Calculated properties

1. SrAu2MgSn [I-4m2, No. 119]: HSE06 formation energy -0.61 eV per atom